{"formula": "Ca₃Ge₃Mo₂O₁₂", "sg": "Ia-3d, no. 230", "xc": "r2SCAN+U", "occupation n_4s per Ge atom": 0.5, "DOS-weighted average of E − E_VBM over occupied Ge 4s states [eV]": -8.39, "occupation n_4p per Ge atom": 1.0, "DOS-weighted average of E − E_VBM over occupied Ge 4p states [eV]": -5.52, "occupation n_4d per Mo atom": 4.1, "DOS-weighted average of E − E_VBM over occupied Mo 4d states [eV]": -2.62}
{"formula": "AgScF₄", "sg": "P2₁/c, no. 14", "xc": "HSE06", "theoretical minimum direct band gap [eV]": 4.38, "theoretical band gap with SOC [eV]": 4.20}
{"formula": "Sr₂Ca₂Ag₁₅", "sg": "R-3m, no. 166", "xc": "r2SCAN", "average volume per atom [A^3/atom]": 21.1}
{"formula": "BaLaCuSe₂S", "sg": "Cmcm, no. 63", "xc": "r2SCAN+rVV10", "energy separation between the two highest valence bands [eV]": 0.00}